Computed values

TASK gives N on O's site near the interface of amorphous HfO2 on amorphous In3GaZn2O8 (2.6 Å into the amorphous In3GaZn2O8 from interface 1, at a site bonded to 3 In + 1 Zn) (remark: one site in one model; the glass itself may hold the carrier; includes a wider rearrangement of the stack; not converged with the cell's size; its depth differs with its charge; the same calculation in HSE06 missed its lab check) a +5/+4 trap level above the valence band edge of amorphous In3GaZn2O8 of 0.75 eV and a +4/-1 trap level above the valence band edge of amorphous In3GaZn2O8 of 0.78 eV. TASK predicts that an O vacancy with added S near the interface of amorphous Al2O3 on amorphous In3GaZn2O8 (0.4 Å into the amorphous Al2O3 from interface 1) (remark: one site in one model; one charge is only metastable; the glass itself may hold the carrier; the passivant doesn't stay bonded at the defect; includes a wider rearrangement of the stack; its depth differs with its charge; the same calculation in HSE06 missed its lab check) has a +5/+4 trap level above the valence band edge of amorphous In3GaZn2O8 of -0.18 eV.